Computed values

Q: What does RPBE//r2SCAN+rVV10 give for the etch step (*C)2SiF2 + HF(g) + H2O(g) → (*C)SiF3 + *CH + H2O(g) (HF breaking the Si-C back bond, with H2O as the proton's relay; once the site has reacted with 1 HF) on (0001)-oriented 4H-SiC in which every outermost silicon atom carries one hydrogen atom (0.98 nm² cell) (remark: not checked against measurements; on the hexagonally stacked one of this polytype's two terraces; other bonds change too)?
A: The reaction energy (from the separated reactants to the separated products) is -0.49 eV, the reaction energy (from the separated reactants to the adsorbed products, before desorption) is -0.48 eV and the desorption energy of the gaseous product is -0.01 eV.

Q: What does r2SCAN on HSE06 geometries give for Ti on Ga's site in wurtzite GaN (P63mc) (charge 0, spin 1/2, about Cs symmetry, nucleus: Ga with 4 N at 1.94 to 1.96 Å, 3.23 Å from the atom with the most spin, mean of 2 alike) (remark: the sign means little, as η is near 1)?
A: The quadrupole coupling eQVzz/h of ⁶⁹Ga is 2.82 MHz.

Task: estimate the detailed balance with unit sticking on RPBE//rev-vdW-DF2 result for adsorbed BI3 on Mo(111) (remark: the same calculation in rev-vdW-DF2 missed its lab check on binding energies).
Answer: log10 of the desorption rate constant in s⁻¹ (200 °C) 6.3, log10 of the desorption rate constant in s⁻¹ (300 °C) 7.8 and log10 of the desorption rate constant in s⁻¹ (400 °C) 8.9

Task: estimate the HSE06 on r2SCAN geometries result for an O atom (bonded to 2 In and 1 Ga; 2.84 Å from the defect) at an O vacancy (charge +2; the missing O was bonded to 3 In and 1 Ga; nearest metals Ga at 2.1 Å, In at 2.4 Å, In at 2.6 Å, Ga at 3.2 Å and In at 3.3 Å) in amorphous In-Ga oxide (In:Ga = 2:1) (remark: such values missed their lab check; a learned potential made the glass).
Answer: quadrupole coupling C_Q of ¹⁷O 5.46 MHz

Q: What does optB88-vdW//r2SCAN+rVV10 give for the reaction [C4H9O3P]H* + Hf(OtBu)4 → [C4H9O3P]Hf(OtBu)3* + tBuOH (Hf(OtBu)4 = tetrakis(tert-butoxo)hafnium) at a full inhibitor layer of butylphosphonic acid (bound by BuPO3H2 → PC4H10O3* + ½ H2; 5.4 per nm²), less one molecule per cell, on clean Cu(111) (1.48 nm² cell) (remark: not checked against measurements; a higher saddle may lie on the way; an unconfirmed saddle; the reference layer relaxed to a lower form)?
A: The transition-state energy (relative to the separated reactants) is 1.76 eV and the activation barrier (from the adsorbed state) is 2.88 eV.

Q: What does harmonic transition-state theory on RPBE//rev-vdW-DF2 give for SiI3OC(CH3)(CHC(CH3)(O))(a) fragmentation to SiI2OC(CH3)(CHC(CH3)(O))(a) + I(a) on (110)-oriented CsCl-type RuSi with Ru and Si in the terminating layer (remark: a lower, chelated state may have been missed; it probably has a faster way to split; the reactant is unbound in this method, so this means little)?
A: The log10 of the forward rate constant in s⁻¹ (200 °C) is 10.6, the log10 of the forward rate constant in s⁻¹ (300 °C) is 10.9 and the log10 of the forward rate constant in s⁻¹ (400 °C) is 11.2.

Task: estimate the r2SCAN with semicore states result for an In atom (bonded to 5 O at 2.02 to 2.29 Å) in amorphous InGaZnO_x (In/Ga/Zn molar ratio 2/2/1) (defect-free, quenched sample 1) (remark: such values missed their lab check, which had only other elements; a learned potential made the glass).
Answer: quadrupole coupling C_Q of ¹¹⁵In -200 MHz

Q: What does PBEsol give for Li migration by the interstitial mechanism in BN (F-43m) (path: the lowest for long-range travel, charge +1) (remark: not checked against measurements)?
A: The lowest principal value of the saddle's elastic dipole less the ground state's orientation average (positive if it expands the crystal) is -8.3 eV, the middle principal value of the saddle's elastic dipole less the ground state's orientation average (positive if it expands the crystal) is 7.9 eV and the highest principal value of the saddle's elastic dipole less the ground state's orientation average (positive if it expands the crystal) is 7.9 eV.

Q: What does RPBE give for interfacial N in the coincidence cell of Cu(111) on Ta-terminated trigonal Ta2N(0001) (one solute atom per 0.72 nm², matched at 13:9 surface cells, rotated by 13.9°, Ta2N strained by -1.2% and -1.2%) (remark: not checked against measurements; an idealized interface, with no sites tried inside the Ta2N)?
A: The segregation energy from an interstitial site in bulk Cu (negative if bound) (most stable site) is -2.47 eV.

Q: What does a collision-limit estimate on CCSD(T)//PBE0-D3(BJ) give for the gas-phase reaction GaHF2 → GaF2 + H (remark: not checked against measurements)?
A: The log10 of an upper bound on the high-pressure rate constant in s⁻¹ (200 °C) is -21.1, the log10 of an upper bound on the high-pressure rate constant in s⁻¹ (300 °C) is -14.5 and the log10 of an upper bound on the high-pressure rate constant in s⁻¹ (400 °C) is -9.9.

Q: What does rev-vdW-DF2//r2SCAN+rVV10 give for the ligand transfer F* + In(CH3)3 → CH3* + InF(CH3)2, which hands CH3 to a top Si atom (originally bonded to 3 O and 1 F) on α-cristobalite SiO2(101) with 4.9 F per nm² (1.63 nm² cell) (remark: r2SCAN+rVV10 missed its lab check on barriers)?
A: The activation barrier (from the adsorbed state) is 0.85 eV, the transition-state energy (relative to the separated reactants) is 0.49 eV, the reverse barrier (from the adsorbed products) is 1.14 eV and the overall barrier (largest rise from any state to a later one, desorption included) is 0.85 eV.

Task: estimate the r2SCAN + Boltzmann transport result for hcp Ru(10-10) roughened by a two-layer-high mound of about one monolayer of its own atoms (cut with its top layer 0.78 Å above the next, 92 Å² surface cell) (remark: this method missed its lab check).
Answer: diffuseness 1 - p of electron scattering (share of drift momentum lost, 0 if specular) 0.848, added resistivity times thickness per surface of a thick film (averaged over current directions) 5.74 μΩ cm nm, added resistivity times thickness per surface of a thick film (current along [1-210]) 7.85 μΩ cm nm and added resistivity times thickness per surface of a thick film (current along [0001]) 3.63 μΩ cm nm

Q: What does LC-ωPBE-D3(BJ)/SMD//B3LYP-D4 give for the aqueous cleavage of the Si-Si bond of SiH(SiH3)(OH)-SiH3 (a cluster model of silicon) by acid hydrolysis with H3O⁺ (3 further explicit waters, etchant at 1 mol/L, associative path) (remark: this method missed its lab check; probably too high, as the hydronium must stay beside the bond)?
A: The Gibbs energy of the reactant complex relative to the separated reactants (25 °C) is 27.9 kJ/mol, the Gibbs energy of the first transition state relative to the separated reactants (Si-O forms and H transfer, 25 °C) is 59.0 kJ/mol, the Gibbs energy of the second transition state relative to the separated reactants (Si-Si breaks and 2 H transfers, 25 °C) is 167.8 kJ/mol and the Gibbs energy of the product complex relative to the separated reactants (25 °C) is -47.3 kJ/mol.

Task: estimate the r2SCAN+rVV10 result for a free-standing (110) film of 5 cation layers cut from polar orthorhombic (Pmn21) HfO2 (indexed on a 3.4 × 5.1 × 3.8 Å cell, at -1.5% biaxial strain, bare) (remark: not checked against measurements).
Answer: mean cation Bader charge in cation layer 1 (counted from the surface, mean of both faces) 2.64 e, mean cation Bader charge in cation layer 2 (counted from the surface, mean of both faces) 2.66 e and mean cation Bader charge in cation layer 3 (counted from the surface, mean of both faces) 2.66 e

Task: estimate the HSE06 ΔSCF on r2SCAN geometries result for the O atom (of those within 4 Å) whose 1s level changes most at an O vacancy (charge 0) in amorphous Ga-Zn mixed oxide with a molar Ga-to-Zn ratio of 2:1 (remark: not checked against measurements; a learned potential made the glass; some sites include a lasting rearrangement of the glass).
Answer: core-level O 1s binding-energy shift (relative to its element's mean in the defect-free film, mean over 6 sites) -0.50 eV, core-level O 1s binding-energy shift (relative to its element's mean in the defect-free film, lowest of 6 sites) -1.42 eV, core-level O 1s binding-energy shift (relative to its element's mean in the defect-free film, highest of 6 sites) 0.29 eV and scatter (1σ) of the core-level O 1s binding-energy shift (over 6 sites) 0.69 eV

Q: What does LAK on r2SCAN geometries give for a Zn atom (bonded to 5 O; 2.75 Å from the defect) at an O vacancy holding one H (charge +1; as H on metal; the missing O was bonded to 3 In and 1 Zn; nearest metals Zn at 1.9 Å, In at 2.2 Å, In at 2.6 Å, In at 2.7 Å and Zn at 2.7 Å) in amorphous In-Zn mixed oxide with a molar In-to-Zn ratio of 1:1 (remark: such values missed their lab check; a learned potential made the glass)?
A: The quadrupole coupling C_Q of ⁶⁷Zn is -16.6 MHz.